Computed values

CaCdZn₂Te₄ (R3m, No. 160) by MACE-MPA-0 (machine-learned potential) -> formation energy from the elements -0.67 eV atom⁻¹
Ta₅W (Cmmm, No. 65) by WC -> density of states within about 0.4 eV of the Fermi energy 1.112 states/eV per atom
rock-salt MgSe (Fm3̄m, No. 225) by DFT-r2SCAN -> static ε_r 17.1
YSc₂Ga₂N₅ (I4/mmm, No. 139) by DFT-HSE06 -> formation energy from the elements -1.08 eV atom⁻¹
NaAgAlF₆ (C2, No. 5) by optB88-vdW (remark: doubtful: it includes the strain energy of another functional's geometry) -> formation energy from the elements -2.72 eV atom⁻¹
CaAuO₂ (C2/m, No. 12) by DFT-PBEsol -> calculated lowest direct band-gap energy E_dir 1.455 eV
LuPd2Sn (Fm-3m) by optPBE-vdW -> density of states within about 0.2 eV of the Fermi energy 0.460 states/eV per atom, mean carrier speed at the Fermi energy 5.793 10⁵ m/s, direction-averaged Drude plasma frequency 4.851 eV, (ρλ)_avg over directions 13.66 10⁻¹⁶ Ω m²
CaF2-type PtAl₂, -3.6% strain along [001], no Poisson relaxation by HSE12s -> density of states within about 0.2 eV of the Fermi energy 0.331 states/eV per atom, mean carrier speed at the Fermi energy 11.64 10⁵ m/s, strain energy E_s 15.94 meV atom⁻¹, uniaxial tensile stress (negative in compression) -8.375 GPa
Li₂LaInO₄ (I4̄2m, No. 121) by DFT-HSE06 -> average electron effective mass 0.51 mₑ
Al₃BN₂P₂ (P4̄m2, No. 115), P = 4 GPa by MS2 -> calculated lowest direct band-gap energy E_dir 0.747 eV
BaSrCuO₂Se (I4/mmm, No. 139) by HSEsol -> calculated E_gap 0.00 eV
W₂Nb (Cmmm, No. 65), in the unit cell of W₂Re by vdW-DF-cx -> density of states within about 0.2 eV of the Fermi energy 0.428 states/eV per atom